We ran RPBE ΔSCF on r2SCAN+rVV10 geometries on a surface Ta atom (bonded to 5 N, and to C of the adsorbate; 2.6 Å below the adsorbate-free surface's top heavy atom) beside reacted CF (split into C (on N and Ta) and F (on Ta)) on structurally distorted (100)-oriented cubic TaN with a bare surface (coverage 0.65 per nm²) (remark: its lab check passed, but had no case like this; the thin slab distorts; the surface is metastable, as it has a lower form; the slab is probably too thin, so it may be 0.4 eV off; its calibration, in a metal, may not carry over; other products may be lower) and found that its Ta 4f7/2 BE (vs. EF, one-point calibration to experiment) is 23.30 eV.
When a surface Ta atom (bonded to 10 Ta, and to Cl of the adsorbate; level with the adsorbate-free surface's top heavy atom; one of 4 alike) beside the adsorbed product of the step BCl3 → BCl2* + Cl* on clean Ta(110) (coverage 0.81 per nm²) is calculated with PBEsol ΔSCF on r2SCAN+rVV10 geometries (remark: its lab check passed, but had no case like this; the product may have lower forms), the Ta 4f7/2 BE (vs. EF, one-point calibration to experiment) is 22.00 eV and the Ta 4f7/2 BE shift from the substrate signal is 0.43 eV.